{"formula": "ordered Mg0.5Zn0.5O", "sg": "Pmc21, #26", "case": "Gd incorporated on the Zn sublattice, ordered alloy", "xc": "DD-RSH-CAM", "dNN(Gd–O) at q = +1 [Å]": 2.14, "off-center distance of the Gd dopant, charge state +1 [Å]": 0.10}